* orthorhombic CdMg₂Se₃ in No. 36, temperature: 300: derived from AMSET without the carriers' screening of phonons (r2SCAN's bands fitted to HSE06's, with spin-orbit coupling), and from the phonons' Boltzmann equation (r2SCAN+rVV10) maximum p-type thermoelectric figure of merit at 900 K (κ_L scaled from 300 K) 0.309
* cubic Mg₃O₄Zn in No. 221: derived from AMSET without the carriers' screening of phonons (r2SCAN's bands fitted to HSE06's, with spin-orbit coupling), and from the phonons' Boltzmann equation (r2SCAN) maximum p-type thermoelectric figure of merit at 900 K (κ_L scaled from 300 K) 0.106
* tetragonal BeTe₄Zn₃ in No. 121, temperature: 300: derived from AMSET without the carriers' screening of phonons (r2SCAN's bands fitted to HSE06's, with spin-orbit coupling), and from the phonons' Boltzmann equation (r2SCAN+rVV10) maximum p-type thermoelectric figure of merit at 900 K (κ_L scaled from 300 K) 0.335
* α-Al₄C₄Si: derived from AMSET without the carriers' screening of phonons (r2SCAN's bands fitted to HSE06's, with spin-orbit coupling), and from the phonons' Boltzmann equation (r2SCAN+rVV10) maximum p-type thermoelectric figure of merit at 900 K (κ_L scaled from 300 K) 0.109
* monoclinic Mg₆SSe₅ in No. 12: derived from AMSET without the carriers' screening of phonons (r2SCAN's bands fitted to HSE06's, with spin-orbit coupling), and from the phonons' Boltzmann equation (r2SCAN) maximum p-type thermoelectric figure of merit at 900 K (κ_L scaled from 300 K) 0.379
* MgZn2O3 in Cmc21: derived from AMSET without the carriers' screening of phonons (r2SCAN's bands fitted to HSE06's, with spin-orbit coupling), and from the phonons' Boltzmann equation (r2SCAN) maximum p-type thermoelectric figure of merit at 900 K (κ_L scaled from 300 K) 0.060
* rhombohedral Ca₂PbSnTe₄ in No. 166, temperature: 300: derived from AMSET without the carriers' screening of phonons (r2SCAN's bands fitted to HSE06's, with spin-orbit coupling), and from the phonons' Boltzmann equation (r2SCAN+rVV10) maximum p-type thermoelectric figure of merit at 900 K (κ_L scaled from 300 K) 0.24
* Mg2ZnBN3 in P63/mmc: derived from AMSET without the carriers' screening of phonons (r2SCAN's bands fitted to HSE06's, with spin-orbit coupling), and from the phonons' Boltzmann equation (r2SCAN) maximum p-type thermoelectric figure of merit at 900 K (κ_L scaled from 300 K) 0.080
* La2HgS4 in C2/m: derived from AMSET without the carriers' screening of phonons (r2SCAN's bands fitted to HSE06's, with spin-orbit coupling), and from the phonons' Boltzmann equation (r2SCAN) maximum p-type thermoelectric figure of merit at 900 K (κ_L scaled from 300 K) 0.15
* monoclinic Cu₂SSe₃SiZn in No. 8: derived from AMSET without the carriers' screening of phonons (r2SCAN's bands fitted to HSE06's, with spin-orbit coupling), and from the phonons' Boltzmann equation (r2SCAN) maximum p-type thermoelectric figure of merit at 900 K (κ_L scaled from 300 K) 0.82
* chalcopyrite As₂BeSn: derived from AMSET without the carriers' screening of phonons (r2SCAN's bands fitted to HSE06's, with spin-orbit coupling), and from the phonons' Boltzmann equation (r2SCAN) maximum p-type thermoelectric figure of merit at 900 K (κ_L scaled from 300 K) 0.441
* rhombohedral In₃S₆Sc in No. 146: derived from AMSET without the carriers' screening of phonons (r2SCAN's bands fitted to HSE06's, with spin-orbit coupling), and from the phonons' Boltzmann equation (r2SCAN) maximum p-type thermoelectric figure of merit at 900 K (κ_L scaled from 300 K) 0.58
* Ca2AsBr in R-3m: derived from AMSET without the carriers' screening of phonons (r2SCAN's bands fitted to HSE06's, with spin-orbit coupling), and from the phonons' Boltzmann equation (r2SCAN+rVV10) maximum p-type thermoelectric figure of merit at 900 K (κ_L scaled from 300 K) 0.529
* zinc-blende CdS, temperature: 300: derived from AMSET without the carriers' screening of phonons (r2SCAN's bands fitted to HSE06's, with spin-orbit coupling), and from the phonons' Boltzmann equation (r2SCAN+rVV10) maximum p-type thermoelectric figure of merit at 900 K (κ_L scaled from 300 K) 0.494
* MgCdZn2Te4 in I-4, temperature: 300: derived from AMSET without the carriers' screening of phonons (r2SCAN's bands fitted to HSE06's, with spin-orbit coupling), and from the phonons' Boltzmann equation (r2SCAN+rVV10) maximum p-type thermoelectric figure of merit at 900 K (κ_L scaled from 300 K) 0.583
* BeZnSn2As4 in I-4: derived from AMSET without the carriers' screening of phonons (r2SCAN's bands fitted to HSE06's, with spin-orbit coupling), and from the phonons' Boltzmann equation (r2SCAN) maximum p-type thermoelectric figure of merit at 900 K (κ_L scaled from 300 K) 0.6